First-principles data

Formula & Space group & System & observed & Method & Remark & Result \\
\hline
B₆P & R3̄m, No. 166 & - & formation enthalpy = -129.7 kJ/mol, or -0.19204 eV/atom (298 K, from white phosphorus; uncertainty up to 25 kcal/mol; assumed Debye temperature used, vapour equilibrium) & SCAN & doubtful: it includes the strain energy of another functional's geometry & formation enthalpy -0.33 eV atom⁻¹ \\
(100)-oriented O₄TiZr surface & Pmn2₁, No. 31 & d_slab = 5.8 Å & - & DFT-PBEsol & - & electron affinity (EA) 3.43 eV \\